Computed values

Task: estimate the MACE-MPA-0 (machine-learned potential) result for ZnInGeAs$_3$ (Cm).
Answer: ΔH$_f$ -0.17 eV atom⁻¹

Q: What does DFT-HSE06 give for Cs$_3$TaO$_4$ (Imm2) (remark: doubtful)?
A: The hole effective mass (harmonic mean over directions) is 4.957 m_e.

Task: estimate the r²SCAN+rVV10 result for ZrTaMo$_2$S$_8$ (Pmm2).
Answer: a 3.301 angstrom, cell parameter along the b axis 12.27 angstrom, cell parameter along the c axis 5.772 angstrom, theoretical density 5.117 g/cm3, average nearest-neighbour interatomic distance 2.439 angstrom and minimum first-shell coordination distance d$_{min}$ of Zr 2.506 angstrom

Q: What does DFT-PBEsol give for Li$_5$MnPt$_6$ (Immm) (spins ferromagnetic)?
A: The a is 3.875 angstrom, the cell parameter along the b axis is 7.305 angstrom, the cell parameter along the c axis is 11.39 angstrom, the theoretical density is 12.98 g/cm3 and the average nearest-neighbour interatomic distance is 2.609 angstrom.

Q: What does QSGW give for HfSnO$_4$ (Pm) (remark: doubtful: the cells may differ in a second way, such as a distortion that only some of them made, so their differences needn't come from the stated change)?
A: The calculated electronic band gap is 4.68 eV.

Task: estimate the DFT-HSE06 result for Rb2UBr6 (Fm-3m, No. 225) (remark: doubtful).
Answer: calculated electronic band gap 0.00 eV

Task: estimate the MS-B86bl result for V$_2$FeC$_2$ (Cmc2$_1$).
Answer: magnetic moment per atom 0.35 μB/atom

Q: What does PET-OMAD-S (machine-learned potential) give for SrLaAgSe3 (C2/m) (+1.5% biaxial strain in the (010) plane)?
A: The cell volume per atom is 27.7 Å³ per atom.